[r²SCAN] La2PtAl6Ge4 (R-3m) (remark: metallic, and in good metals electrons carry most of the heat): bulk modulus divided by modulus of rigidity = 1.71, longitudinal wave velocity = 5.20 km s⁻¹, vt = 2.98 km s⁻¹, average elastic wave velocity vm = 3.31 km s⁻¹, ΘD = 356 K, minimum phonon thermal conductivity = 0.81 W/(m·K)
[r²SCAN] IrPt3Zn4 (P4/mmm, #123) (remark: metallic, and in good metals electrons carry most of the heat): bulk modulus divided by modulus of rigidity = 3.03, longitudinal wave velocity = 4.36 km s⁻¹, vt = 2.09 km s⁻¹, average elastic wave velocity vm = 2.35 km s⁻¹, ΘD = 289 K, minimum phonon thermal conductivity = 0.82 W/(m·K)